| crystal | space group | theory | density of states within about 0.4 eV of the Fermi level [states/eV per atom] |
|---|---|---|---|
| HfTiGe2Si2 | C2 | r2SCAN meta-GGA | 0.321 |